According to r²SCAN, rhombohedral SrNiCuGe in R3m has an unscreened plasma frequency of 4.84 eV, a square root of the mean-square Fermi velocity of 6.23 ×10⁵ m/s, a figure of merit ρ0λ of 14.6 ×10⁻¹⁶ Ω m², a smallest principal plasma frequency of 1.32 eV, a plasma frequency along the direction where it is highest of 5.86 eV and a best-axis ρλ of 10.1 ×10⁻¹⁶ Ω m².